formula & case & theory & remark & work function of the adsorbate-covered surface [eV] \\
\hline
bare Co(0001) surface & reacted COS (split into CO (on Co) and S (on Co)), 1.19 nm⁻² coverage & r²SCAN on r²SCAN+rVV10 geometries & other products may be lower & 5.51 \\
pristine TiN(100) & adsorbed product of the step SiH2I2 → SiH2I* + I*, 0.86 nm⁻² coverage & r²SCAN on r²SCAN+rVV10 geometries & the program warned about the relaxation's electronic state; the product may have lower forms & 4.37 \\
bare W(110) surface & intact adsorbed HF, 0.88 nm⁻² coverage & r²SCAN on r²SCAN+rVV10 geometries & at best metastable, as a reacted form is lower & 4.83 \\
bare Ru(0001) surface & intact adsorbed BMe3, 0.99 nm⁻² coverage & r²SCAN on r²SCAN+rVV10 geometries & - & 4.24 \\
bare Ir(111) surface & adsorbed product of the step OH* → O* + H* (earlier: OH is adsorbed alone), 0.98 nm⁻² coverage & r²SCAN on r²SCAN+rVV10 geometries & the product may have lower forms & 5.63 \\